Computed values

Compound	Symmetry	System	Functional	Result
calcium metavanadate (CaV₂O₆)	C2/m	-1.2% biaxial strain parallel to (001)	DFT-PBEsol	calculated band gap 2.82 eV
Hf1 Rh5	Cmmm	-	DFT (r2SCAN)	average volume per atom 14.6 Å3/atom